Simulation summary

- acid dissociation [Cu(NH3)(H2O)2]⁺(aq) ⇌ [Cu(NH3)(OH)](aq) + H2O + H⁺(aq): ωB97M-V/SMD//B3LYP-D4 with no outer waters and a literature proton hydration energy (remark: this method missed its lab check; the method's mean absolute error on like measurements is 4.1 log units) −log K_a at 25 °C 6.1, standard reaction free energy ΔG° at 25 °C 34.8 kJ/mol
- aqueous acid–base equilibrium C5H6N⁺ ⇌ H⁺ + C5H5N, ligand, in any protonation state: pyridine: ωB97M-V/SMD//B3LYP-D4 with 12 explicit outer waters (remark: the method's mean absolute error on like measurements is 1.1 log units) −log K_a at 25 °C 5.1, standard reaction free energy ΔG° at 25 °C 29.2 kJ/mol
- aqueous equilibrium [Ce(H2O)8]³⁺ + H2O ⇌ [Ce(OH)(H2O)8]²⁺ + H⁺: ωB97M-V/SMD//B3LYP-D4 with 12 explicit outer waters (remark: this method missed its lab check; the method's mean absolute error on like measurements is 1.6 log units) −log K_a at 25 °C 9.0, standard reaction free energy ΔG° at 25 °C 51.2 kJ/mol
- deprotonation of [In(H2PO4)(H2O)5]²⁺ in water to give [In(HPO4)(H2O)5]⁺ and H⁺, ligand, in any protonation state: phosphate: PBE0-D3(BJ)/SMD//B3LYP-D4 with no outer waters and a literature proton hydration energy (remark: the same calculation in ωB97M-V/SMD missed its lab check; the method's mean absolute error on like measurements is 4.1 log units) −log K_a at 25 °C 1.2
- deprotonation of [Fe(H2O)6]²⁺ in water to give [Fe(OH)(H2O)5]⁺ and H⁺: r²SCAN-D4/SMD//B3LYP-D4 with 12 explicit outer waters (remark: the same calculation in ωB97M-V/SMD missed its lab check; the method's mean absolute error on like measurements is 2.6 log units) −log K_a at 25 °C 4.3
- [AsO2(HO2)(OH)]⁻ = [AsO3(HO2)]²⁻ + H⁺ (aqueous), ligand, in any protonation state: peroxide: PBE0-D3(BJ)/SMD//B3LYP-D4 with 12 explicit outer waters (remark: the same calculation in ωB97M-V/SMD missed its lab check; the method's mean absolute error on like measurements is 2.2 log units) −log K_a at 25 °C 6.5
- the aqueous equilibrium [MoO(O2)2(OH)(H2O)]⁻ ⇌ [MoO2(O2)2]²⁻ + H2O + H⁺, ligand, in any protonation state: peroxide: PBE0-D3(BJ)/SMD//B3LYP-D4 with 12 explicit outer waters (remark: the same calculation in ωB97M-V/SMD missed its lab check; the method's mean absolute error on like measurements is 2.2 log units) −log K_a at 25 °C 4.1
- deprotonation of [Ni(NH3)(H2O)5]²⁺ in water to give [Ni(NH3)(OH)(H2O)4]⁺ and H⁺: PBE0-D3(BJ)/SMD//B3LYP-D4 with 12 explicit outer waters (remark: the same calculation in ωB97M-V/SMD missed its lab check; the method's mean absolute error on like measurements is 2.2 log units) −log K_a at 25 °C 6.0
- [Co(C2H4NO2)(H2O)4]⁺(aq) = [Co(C2H4NO2)(OH)(H2O)3](aq) + H⁺(aq), ligand, in any protonation state: glycinate: PBE0-D3(BJ)/SMD//B3LYP-D4 with no outer waters and a literature proton hydration energy (remark: the same calculation in ωB97M-V/SMD missed its lab check; the method's mean absolute error on like measurements is 4.1 log units) −log K_a at 25 °C 13.0
- aqueous equilibrium [FeCl3(H2O)2]⁻ ⇌ [FeCl3(OH)]²⁻ + H2O + H⁺: PBE0-D3(BJ)/SMD//B3LYP-D4 with no outer waters and a literature proton hydration energy (remark: the same calculation in ωB97M-V/SMD missed its lab check; the method's mean absolute error on like measurements is 4.1 log units) −log K_a at 25 °C 11.9
- [TeOF2(OH)3]⁻ = [TeO2F2(OH)2]²⁻ + H⁺ (aqueous): PBE0-D3(BJ)/SMD//B3LYP-D4 with 12 explicit outer waters (remark: the same calculation in ωB97M-V/SMD missed its lab check; the method's mean absolute error on like measurements is 2.2 log units) −log K_a at 25 °C 4.0
- aqueous acid–base equilibrium [Zr(O2)(OH)2(H2O)2] ⇌ H⁺ + [Zr(O2)(OH)3(H2O)]⁻, ligand, in any protonation state: peroxide: ωB97M-V/C-PCM//B3LYP-D4 with no outer waters and a literature proton hydration energy (remark: the same calculation in ωB97M-V/SMD missed its lab check) −log K_a at 25 °C 5.3
- deprotonation of [In(HSO4)(H2O)5]²⁺ in water to give [In(SO4)(H2O)5]⁺ and H⁺, ligand, in any protonation state: sulfate: ωB97M-V/SMD//B3LYP-D4 with 12 explicit outer waters (remark: this method missed its lab check; the method's mean absolute error on like measurements is 1.6 log units) −log K_a at 25 °C -4.5, standard reaction free energy ΔG° at 25 °C -25.5 kJ/mol
- reaction [Fe(C3H4N2)(H2O)5]³⁺ ⇌ [Fe(C3H4N2)(OH)(H2O)4]²⁺ + H⁺ in aqueous solution, ligand, in any protonation state: imidazole: ωB97M-V/SMD//B3LYP-D4 with no outer waters and a literature proton hydration energy (remark: this method missed its lab check; the method's mean absolute error on like measurements is 4.1 log units) −log K_a at 25 °C -7.7, standard reaction free energy ΔG° at 25 °C -43.8 kJ/mol
- the aqueous equilibrium C2H4O2 ⇌ C2H3O2⁻ + H⁺, ligand, in any protonation state: acetate: LC-ωPBE-D3(BJ)/SMD//B3LYP-D4 with no outer waters and a literature proton hydration energy (remark: the same calculation in ωB97M-V/SMD missed its lab check; the method's mean absolute error on like measurements is 3.8 log units) −log K_a at 25 °C 9.0
- the aqueous equilibrium [Ga(C3H3O4)(H2O)5]²⁺ ⇌ [Ga(C3H2O4)(H2O)4]⁺ + H2O + H⁺, ligand, in any protonation state: malonate: PBE0-D3(BJ)/SMD//B3LYP-D4 with no outer waters and a literature proton hydration energy (remark: the same calculation in ωB97M-V/SMD missed its lab check; the method's mean absolute error on like measurements is 4.1 log units) −log K_a at 25 °C -2.7
- reaction [Ga(C3H4N2)(H2O)5]³⁺ ⇌ [Ga(C3H4N2)(OH)(H2O)4]²⁺ + H⁺ in aqueous solution, ligand, in any protonation state: imidazole: r²SCAN-D4/SMD//B3LYP-D4 with 12 explicit outer waters (remark: the same calculation in ωB97M-V/SMD missed its lab check; the method's mean absolute error on like measurements is 2.6 log units) −log K_a at 25 °C 0.3
- acid dissociation [Sb(OH)2(H2O)2]⁺(aq) ⇌ [Sb(OH)3](aq) + H2O + H⁺(aq): r²SCAN-D4/SMD//B3LYP-D4 with no outer waters and a literature proton hydration energy (remark: the same calculation in ωB97M-V/SMD missed its lab check; the method's mean absolute error on like measurements is 4.0 log units) −log K_a at 25 °C -3.5
- reaction [In(NH3)3(H2O)3]³⁺ ⇌ [In(NH3)3(OH)(H2O)2]²⁺ + H⁺ in aqueous solution: r²SCAN-D4/SMD//B3LYP-D4 with no outer waters and a literature proton hydration energy (remark: the same calculation in ωB97M-V/SMD missed its lab check; the method's mean absolute error on like measurements is 4.0 log units) −log K_a at 25 °C 2.4
- reaction [VOF2(OH)(H2O)2] ⇌ [VO2F2]⁻ + 2 H2O + H⁺ in aqueous solution: ωB97M-V/SMD//B3LYP-D4 with 12 explicit outer waters plus a DLPNO-CCSD(T) correction found without them (remark: the same calculation in ωB97M-V/SMD missed its lab check; the method's mean absolute error on like measurements is 1.9 log units; a species may have a lower form; a large T1 diagnostic) −log K_a at 25 °C -0.6
- deprotonation of [CeO(H2O)6]²⁺ in water to give [Ce(OH)3(H2O)4]⁺ and H⁺: LC-ωPBE-D3(BJ)/SMD//B3LYP-D4 with no outer waters and a literature proton hydration energy (remark: the same calculation in ωB97M-V/SMD missed its lab check; the method's mean absolute error on like measurements is 4.1 log units) −log K_a at 25 °C 11.6
- the aqueous equilibrium [CrCl4(H2O)2]⁻ ⇌ [CrCl4(OH)(H2O)]²⁻ + H⁺: ωB97M-V/SMD//B3LYP-D4 with 12 explicit outer waters (remark: this method missed its lab check; the method's mean absolute error on like measurements is 1.6 log units) −log K_a at 25 °C 9.2, standard reaction free energy ΔG° at 25 °C 52.6 kJ/mol
- reaction [VO2Cl(H2O)3] ⇌ [VO2Cl(OH)]⁻ + 2 H2O + H⁺ in aqueous solution: r²SCAN-D4/SMD//B3LYP-D4 with 12 explicit outer waters (remark: the same calculation in ωB97M-V/SMD missed its lab check; the method's mean absolute error on like measurements is 2.6 log units) −log K_a at 25 °C -4.5
- loss of one H⁺ and 2 H2O from [Pb(NH3)(H2O)5]²⁺ to give [Pb(NH3)(OH)(H2O)2]⁺ in aqueous solution: DLPNO-CCSD(T)/CBS//B3LYP-D4 plus ωB97M-V/SMD solvation with no outer waters and a literature proton hydration energy (remark: the same calculation in ωB97M-V/SMD missed its lab check; the method's mean absolute error on like measurements is 4.4 log units) −log K_a at 25 °C 4.0